## GeSiO<sub>4</sub> [P-42<sub>1</sub>m, tetragonal], +2.4% biaxial strain in the (100) plane, other dimensions held
DFT-PBEsol results
mean distance to the nearest neighbour: 1.828 Å
shortest distance from Si to its first shell of neighbours: 1.810 Å
longest distance from Si to its first shell of neighbours: 1.876 Å

## TiPdSi<sub>2</sub> [Pmn2<sub>1</sub>, orthorhombic], -4.5% biaxial strain in the (001) plane, other dimensions held
DFT-PBE results
mean distance to the nearest neighbour: 2.460 Å
shortest distance from Ti to its first shell of neighbours: 2.499 Å
longest distance from Ti to its first shell of neighbours: 3.303 Å

## In<sub>2</sub>GaAlO<sub>6</sub> [R3, rhombohedral], +4.5% biaxial strain in the (10-10) plane, other dimensions held
DFT-PBEsol results
mean distance to the nearest neighbour: 2.021 Å
shortest distance from Al to its first shell of neighbours: 1.953 Å
longest distance from Al to its first shell of neighbours: 2.066 Å

## Ni<sub>8</sub>GeSi<sub>7</sub> [Pm, monoclinic], +3% biaxial strain in the (100) plane, other dimensions held
DFT-r2SCAN results
mean distance to the nearest neighbour: 2.304 Å
shortest distance from Ni to its first shell of neighbours: 2.289 Å
longest distance from Ni to its first shell of neighbours: 2.902 Å

## PtPdSi<sub>2</sub> [Pmn2<sub>1</sub>, orthorhombic], +1% uniaxial strain along [100], other dimensions held
DFT-PBEsol results
mean distance to the nearest neighbour: 2.425 Å
shortest distance from Pt to its first shell of neighbours: 2.435 Å
longest distance from Pt to its first shell of neighbours: 2.904 Å

## B2 RuAl, +2.4% uniaxial strain along [110], other dimensions held
DFT-PBE results
mean distance to the nearest neighbour: 2.601 Å
shortest distance from Ru to its first shell of neighbours: 2.601 Å
longest distance from Ru to its first shell of neighbours: 2.643 Å

## BiSBr, sheet, -0.75% biaxial strain in its plane
DFT-PBEsol results
mean distance to the nearest neighbour: 2.819 Å
height between the outermost atoms: 6.549 Å
shortest distance from Bi to its first shell of neighbours: 2.783 Å
longest distance from Bi to its first shell of neighbours: 2.891 Å

## Hf<sub>3</sub>Si<sub>3</sub>N<sub>8</sub> [R3, rhombohedral], +2.25% uniaxial strain along [0001], other dimensions held
DFT-PBE results
mean distance to the nearest neighbour: 1.818 Å
shortest distance from Hf to its first shell of neighbours: 1.973 Å
longest distance from Hf to its first shell of neighbours: 2.263 Å

## Hf<sub>2</sub>MoN<sub>3</sub> [P-3m1, trigonal], on the lattice of Hf2ZrN3
DFT-PBE results
mean distance to the nearest neighbour: 2.261 Å
mean distance from the Mo site to its 6 nearest neighbours: 2.278 Å

## SnZnS<sub>2</sub> [Pm, monoclinic], -4.5% biaxial strain in the (010) plane, other dimensions held
rev-vdW-DF2 results
mean distance to the nearest neighbour: 2.364 Å
shortest distance from S to its first shell of neighbours: 2.277 Å
longest distance from S to its first shell of neighbours: 2.289 Å

## AuSn [P63/mmc], on the lattice of PtSn
DFT-PBE results
mean distance to the nearest neighbour: 2.769 Å
mean distance from the Au site to its 8 nearest neighbours: 2.775 Å

## Li6MgBr8 [Fm-3m], on the lattice of Li6MgCl8
DFT-PBEsol results
mean distance to the nearest neighbour: 2.545 Å
mean distance from the Br site to its first shell of neighbours: 2.549 Å

## AgCu<sub>4</sub>As<sub>3</sub>S<sub>4</sub> [Pm, monoclinic], +1.5% biaxial strain in the (001) plane, other dimensions held
DFT-PBE results
mean distance to the nearest neighbour: 2.300 Å
shortest distance from Ag to its first shell of neighbours: 2.460 Å
longest distance from Ag to its first shell of neighbours: 2.840 Å

## Ti<sub>2</sub>SSe<sub>3</sub>, two-dimensional crystal
DFT-PBE results
mean distance to the nearest neighbour: 2.502 Å
height between the outermost atoms: 3.190 Å
lattice constant a: 3.508 Å
lattice constant b: 12.14 Å
mean distance from the Ti site to its 6 nearest neighbours: 2.530 Å

## Sc2InAl2N5 [R-3m], +4.5% biaxial strain in the (0001) plane, other dimensions held
DFT-PBEsol results
mean distance to the nearest neighbour: 2.216 Å
shortest distance from In to its first shell of neighbours: 2.349 Å
longest distance from In to its first shell of neighbours: 2.349 Å

## MgHg<sub>2</sub>ZnTe<sub>4</sub> [Pmm2, orthorhombic], on the lattice of CdHg2ZnTe4
DFT-PBEsol results
mean distance to the nearest neighbour: 2.723 Å
mean distance from the Mg site to its 4 nearest neighbours: 2.792 Å

## MoZr<sub>2</sub>N<sub>3</sub> [P-3m1, trigonal], on the lattice of HfZr2N3
DFT (LDA) results
mean distance to the nearest neighbour: 2.240 Å
mean distance from the Mo site to its 6 nearest neighbours: 2.209 Å

## CaZnCl<sub>4</sub>, two-dimensional crystal
DFT-PBEsol results
mean distance to the nearest neighbour: 2.504 Å
height between the outermost atoms: 2.837 Å
lattice constant a: 3.757 Å
lattice constant b: 6.567 Å
mean distance from the Ca site to its 6 nearest neighbours: 2.695 Å

## WMoN2 [Pmm2], +1.5% uniaxial strain along [100], other dimensions held
DFT-r2SCAN results
mean distance to the nearest neighbour: 2.178 Å
shortest distance from W to its first shell of neighbours: 2.156 Å
longest distance from W to its first shell of neighbours: 2.205 Å

## Sn<sub>2</sub>Si<sub>5</sub>Ge [P3m1, trigonal], +1% uniaxial strain along [11-20], other dimensions held
DFT-r2SCAN results
mean distance to the nearest neighbour: 2.455 Å
shortest distance from Si to its first shell of neighbours: 2.386 Å
longest distance from Si to its first shell of neighbours: 2.605 Å

## YAg [Cmcm, orthorhombic], on the lattice of CaAg
DFT-r2SCAN results
mean distance to the nearest neighbour: 3.049 Å
mean distance from the Y site to its 7 nearest neighbours: 3.184 Å

## ZnO [P4<sub>2</sub>/mmc, tetragonal]
DFT-PBE results
mean distance to the nearest neighbour: 2.030 Å
lattice constant a: 3.028 Å
lattice constant c: 5.410 Å
mean distance from the Zn site to its 4 nearest neighbours: 2.030 Å

## SiC<sub>2</sub> [P-3m1, trigonal], +1% biaxial strain in the (0001) plane, other dimensions held
DFT-PBEsol results
mean distance to the nearest neighbour: 1.637 Å
shortest distance from Si to its first shell of neighbours: 1.843 Å
longest distance from Si to its first shell of neighbours: 1.843 Å

## PtNiGeSi [Pmn2<sub>1</sub>, orthorhombic], +0.75% shear strain between [100] and [010]
DFT-PBEsol results
mean distance to the nearest neighbour: 2.365 Å
shortest distance from Si to its first shell of neighbours: 2.330 Å
longest distance from Si to its first shell of neighbours: 2.850 Å